Within GGA-PBEsol, a neutral missing La atom in Cu2 Ge1 La2 Sn1 in P-6m2 (periodic cell with 24 atoms) (remark: doubtful) is found to have a density of states within about 0.4 eV of the Fermi level of 0.562 states/eV per atom.
Within r²SCAN-L, a two-dimensional (2D) nanosheet of Nb2 Pd1 S2 Se4 in C2/m (1 ML) is found to have a density of states within about 0.2 eV of the Fermi level of 0.165 states/eV per atom.
Within PBE0@PBE, a two-dimensional (2D) nanosheet of Bi2 S1 Sb2 Te5 in Cm (1 ML) is found to have a calculated band gap of 1.66 eV.
A substitutional Cl impurity at the S site in I2 S1 Sb2 Se1 in Pm (substitution level 1/4) was studied in rVV10, where its lattice constant a equals 5.988 Å, its lattice constant b equals 4.210 Å, its lattice constant c equals 8.054 Å, its mean distance from the doped site to its 3 nearest neighbours equals 2.919 Å and its change in volume per atom equals -0.901 %.